Calculated properties

When a (105)-oriented Ta6NbW3 surface [P4/mmm, #123] is calculated with r2SCAN, the surface energy is 2.8 J/m^2.

When ScZr2N3 [P-3m1, #164] is calculated with r²SCAN+rVV10, the cell volume per atom is 12 Å3/atom.

We ran r2SCAN on Zr5C3N2 [R-3m] and found that its modulus of rigidity is 182 GPa and its Young's modulus is 436 GPa.

We ran r²SCAN+rVV10 on Hg2CdSeS2 [I-4m2, #119] and found that its cell volume per atom is 26 Å3/atom.

We ran r²SCAN+rVV10 on Rh5Te8 [P-3m1, #164] and found that its formation enthalpy is -0.4 eV per atom.

When a (010)-oriented SrNb2O4 surface [Pbcm, #57] is calculated with r²SCAN+rVV10, the semilocal electron affinity χ = E_vac − EC is 0.95 eV and the semi-local DFT ionization potential (IP) is 2.25 eV.

When Zr2CTe [R3m, #160] is calculated with r²SCAN, with faces that a learned potential relaxed and DFT didn't, the formation energy of a 5 nm nanoparticle from MLIP-relaxed slabs (no DFT relaxation) is -0.793 eV per atom.

We ran r2SCAN on BeGeN2 [Pna21, #33] and found that its ρ is 4.96 g cm⁻³, its decomposition energy (negative if stable) is -161 meV per atom and its cohesive energy is 5.08 eV per atom.